GGA-PBEsol gives a (10-10) surface slab of SnTi2 (about 8 Å thick, with Ga for the outermost Sn) a mean distance to the closest neighbouring atom of 2.621 angstrom, a geometric thickness (center to center of the outermost atoms) of 6.629 angstrom and a first-neighbor distance from a substitutional site to the film's host atoms of 2.538 angstrom.
HISS gives the (010) surface of Mg4La2PtPd [Amm2] (6.4 Å film) an E_vac − E_F of 3.21 eV.